DFT results

With PBE+rVV10L, we obtain for a neutral In monovacancy (V(In)) (next to 1 Ga and 3 Te) in In₂Ga₂Se₃Te (space group P3m1, No. 156) (32-atom simulation cell, with respect to the elemental phases) (remark: doubtful: it includes the strain energy of another functional's geometry) a defect formation enthalpy ΔHf of 0.8 eV. With PBE, we obtain for a neutral N vacancy (site 6 of 6) in In5AlN6 (space group P3m1) (36-atom cell, from the pure elements) (remark: doubtful: it includes the strain energy of another functional's geometry) a defect formation enthalpy ΔHf of 2.1 eV. With PBE, we obtain for a neutral S monovacancy (V(S)) in Pb₂SSe (space group R-3m, No. 166) (28-atom simulation cell, with respect to the elemental phases) a defect formation enthalpy ΔHf of 2.0 eV. With PBEsol, we obtain for a neutral Si interstitial in CdSiMoO6 (space group P312) (27-atom cell, from the pure elements) (remark: doubtful) a defect formation enthalpy ΔHf of -1.8 eV. Calculations on a neutral O interstitial (Oᵢ) in HgO (space group P3₂21, No. 154) (biaxially strained by -0.75% in the (0001) plane, supercell of 24 atoms, mercury-rich) with PET-OMAD-S (machine-learned potential) (remark: doubtful: it includes the strain energy of another functional's geometry) yield a defect formation enthalpy ΔHf of 1.8 eV. Calculations on a neutral Cd monovacancy (V(Cd)) (site 2 of 2) in MgCd₂ZnO₄ (space group Pm, No. 6) (32-atom simulation cell, with respect to the elemental phases) with SevenNet-0 (machine-learned potential) yield a defect formation enthalpy ΔHf of 3.8 eV. With PBEsol, we obtain for a neutral Sn monovacancy (V(Sn)) in wurtzite SnC (space group P6₃mc, No. 186) (Sn-rich limit, 36-atom supercell) a defect formation enthalpy ΔHf of 6.5 eV. With PBEsol, we obtain for a neutral O monovacancy (V(O)) (site 1 of 4) in Sn₂GeSiO₈ (space group Cmm2, No. 35) (24-atom simulation cell, with respect to the elemental phases) a defect formation enthalpy ΔHf of 4.1 eV. With optB88-vdW, we obtain for a neutral Y vacancy in M'-YTaO4 (space group P2/c) (24-atom cell, from the pure elements) (remark: doubtful: it includes the strain energy of another functional's geometry) a defect formation enthalpy ΔHf of 15.3 eV. With PET-MAD-S 1.6 (machine-learned potential), we obtain for a neutral N interstitial in WN (space group P63mc) (36-atom cell, W-rich) a defect formation enthalpy ΔHf of 1.3 eV. With PBE, we obtain for a neutral Al monovacancy (V(Al)) (next to 8 Al and 4 Ta) in TaNbAl₆ (space group P4/mmm, No. 123) (32-atom simulation cell, with respect to the elemental phases) a defect formation enthalpy ΔHf of 2.1 eV. With PBEsol, we obtain for a neutral N interstitial in Zr4CN3 (space group C2/m) (32-atom cell, from the pure elements) a defect formation enthalpy ΔHf of 2.0 eV. Calculations on a neutral In interstitial (Inᵢ) in InAlTe₂ (space group R-3m, No. 166) (28-atom simulation cell, with respect to the elemental phases) with PBE yield a defect formation enthalpy ΔHf of 1.1 eV. With WC, we obtain for a neutral Se interstitial in Zn2SeTe (space group P3m1) (under +3% of biaxial strain in the (0001) plane, 36-atom cell, from the pure elements) (remark: doubtful: it includes the strain energy of another functional's geometry) a defect formation enthalpy ΔHf of 1.5 eV. Calculations on a neutral W-on-Ta antisite (W(Ta)) (site 2 of 2) in Ta₂WC₃ (space group P2₁/m, No. 11) (24-atom simulation cell, with respect to the elemental phases) with PW91 (remark: doubtful: it includes the strain energy of another functional's geometry) yield a defect formation enthalpy ΔHf of 1.6 eV. With PBEsol, we obtain for a neutral Nb monovacancy (V(Nb)) in KNbO₃ (space group Amm2, No. 38) (30-atom simulation cell, with respect to the elemental phases) (remark: doubtful: it relaxed to a cell whose proportions differ from the given one's by over 8%) a defect formation enthalpy ΔHf of 13.3 eV. With PBEsol, we obtain for a neutral Ni-on-As antisite (Ni(As)) (site 3 of 4) in Co₃Ni₃P₂As₄ (space group Cm, No. 8) (24-atom simulation cell, with respect to the elemental phases) a defect formation enthalpy ΔHf of 1.7 eV. Calculations on a neutral As-on-B antisite in Ga3BAs4 (space group P-43m) (32-atom cell, from the pure elements) with SevenNet-0 (machine-learned potential) yield a defect formation enthalpy ΔHf of 0.3 eV. With PBE, we obtain for a neutral Ge monovacancy (V(Ge)) in scheelite HfGeO₄ (24-atom simulation cell, with respect to the elemental phases) a defect formation enthalpy ΔHf of 10.5 eV. With MACE-MPA-0+D3(BJ) (machine-learned potential), we obtain for a neutral N vacancy (next to 1 Al) in YGaAl2N4 (space group P3m1) (32-atom cell, from the pure elements) a defect formation enthalpy ΔHf of 3.3 eV. With PBE, we obtain for a neutral Sr monovacancy (V(Sr)) (8-fold site) in Sr₃GaP₃ (space group Cmce, No. 64) (28-atom simulation cell, with respect to the elemental phases) (remark: doubtful: it includes the strain energy of another functional's geometry) a defect formation enthalpy ΔHf of 4.0 eV. Calculations on a neutral O vacancy in rutile VO2 (space group P42/mnm) (24-atom cell, V-rich) with PBEsol yield a defect formation enthalpy ΔHf of 0.2 eV. With WC, we obtain for a neutral Zr-on-Hf antisite (Zr(Hf)) (site 3 of 3) in Hf₃Zr₄Sn (space group Pmm2, No. 25) (32-atom simulation cell, with respect to the elemental phases) (remark: doubtful: it includes the strain energy of another functional's geometry) a defect formation enthalpy ΔHf of 0.0 eV. With PBE, we obtain for a neutral Mo vacancy (site 2 of 2) in MoN (space group P63/mmc) (32-atom cell, Mo-rich) (remark: doubtful: it includes the strain energy of another functional's geometry) a defect formation enthalpy ΔHf of -0.4 eV.